Calculated properties

B4Ti3 (space group Immm), dilute Mg atom occupying a Ti lattice site | r2SCAN meta-GGA | enthalpy of solution at saturation 2.43 eV | volume change ΔV 1.8 Å³ per solute atom
B20 CrSi, dilute Ni impurity | r2SCAN meta-GGA (remark: it replaces Cr) | enthalpy of solution at saturation 0.29 eV | volume change ΔV -2.9 Å³ per solute atom | solute magnetic moment -0.2 μ_B
AlCV2 MAX phase (space group P6_3/mmc), dilute Ru impurity | r2SCAN meta-GGA (remark: it replaces Al) | enthalpy of solution at saturation 1.11 eV | volume change ΔV -0.4 Å³ per solute atom
TiW7 (space group Im-3m), dilute Pd impurity | r2SCAN meta-GGA (remark: it replaces W) | enthalpy of solution at saturation 1.82 eV | volume change ΔV -0.3 Å³ per solute atom
N8TaTi7 (space group Fm-3m), dilute Al impurity | r2SCAN meta-GGA (remark: it replaces Ta) | enthalpy of solution at saturation 0.50 eV | volume change ΔV -4.5 Å³ per solute atom
MnP-type NiSi, dilute Hf impurity | r2SCAN meta-GGA (remark: it replaces Si) | enthalpy of solution at saturation 2.37 eV | volume change ΔV 8.4 Å³ per solute atom
cubic Bi2Pt, dilute Co impurity | r2SCAN+rVV10 (remark: it replaces Pt) | enthalpy of solution at saturation 0.85 eV | volume change ΔV -10.0 Å³ per solute atom
Heusler Co2MnSi, dilute B atom occupying a Si lattice site | r2SCAN meta-GGA | enthalpy of solution at saturation 1.74 eV | volume change ΔV -5.7 Å³ per solute atom
DyRu2Si2 (space group I4/mmm), dilute As impurity | r2SCAN meta-GGA (remark: it replaces Si) | enthalpy of solution at saturation 0.14 eV | volume change ΔV 1.3 Å³ per solute atom
Ni3B (space group Pnma), dilute Zn solute | r2SCAN meta-GGA (remark: it replaces Ni) | enthalpy of solution at saturation 0.59 eV | volume change ΔV 2.4 Å³ per solute atom
In4Pd2Y5 (space group Pbam), dilute P impurity | r2SCAN meta-GGA (remark: it replaces Pd) | enthalpy of solution at saturation 1.44 eV | volume change ΔV 0.0 Å³ per solute atom
MgPd2Sb (space group Fm-3m), dilute Sn impurity | r2SCAN meta-GGA (remark: it replaces Sb) | enthalpy of solution at saturation 0.01 eV | volume change ΔV -1.3 Å³ per solute atom